Calculated properties

crystal & symmetry & system & method & remark & result \\
\hline
zinc-blende Si0.5Ge0.5 & - & W-on-Si substitution, ordered alloy, total magnetic moment 2 μB for q = 0 and 1 μB for q = -1 & HSE06 + one-dimensional multiphonon theory & the same atoms are lower as another defect; the spin is unsure; such values missed their lab check badly, and real capture can be far faster & direct NMP electron capture cross section, 300 K, charge state 0 9.5e-16 cm²; direct NMP electron capture cross section, 150 K, charge state 0 1.7e-15 cm²; direct NMP electron capture cross section, 450 K, charge state 0 6.5e-16 cm²; electron trapping coefficient at 300 K via direct multiphonon emission, trap charge state 0 prior to capture 1.9e-08 cm³/s; apparent activation energy for thermally activated electron capture, from σn(T) near 300 K, capture at charge 0 -0.02 eV \\
ZnO (zinc oxide) & - & complex of interstitial H and the O vacancy, spin magnetic moments of 0 and 1 μB in charge states +3 and +2, respectively, metastable in charge state +3 & HISS + one-dimensional multiphonon theory with HSE06 coupling & one charge is never the lowest (negative U); the pair isn't bound at some charges; one vibration describes it poorly; from an extrapolated curve; near or past the s-wave limit, so it only shows fast capture; such values missed their lab check badly, and real capture can be far faster & direct NMP electron capture cross section, 300 K, charge state +3 5.2e-12 cm² \\
HfO2 & Pca21 & F on O's site, on the O site with 3 Hf neighbours at a mean 2.10 Å, net spin 1 μB at charge 0 and 0 μB at charge -1, in a metastable form at charge 0 & DD-r²SCAN + one-dimensional multiphonon theory with HSE06 coupling & one charge is never the lowest (negative U); near or past the s-wave limit, so it only shows fast capture; such values missed their lab check badly, and real capture can be far faster & direct NMP electron capture cross section, 300 K, charge state 0 3.2e-14 cm² \\
β-silicon nitride & - & vanadium-on-Si substitution, total spin moment of 2 μB in the -1 charge state and 3 μB in the -2 charge state & DD-r²SCAN + one-dimensional multiphonon theory with HSE06 coupling & other routes probably dominate; such values missed their lab check badly, and real capture can be far faster & direct NMP electron capture cross section, 300 K, charge state -1 9.9e-22 cm² \\